We ran r2SCAN+rVV10 on HfSe<sub>2</sub> (P6<sub>3</sub>/mmc, No. 194) and found that its energy relative to the octahedral (1T) structure is 203.7 meV/atom.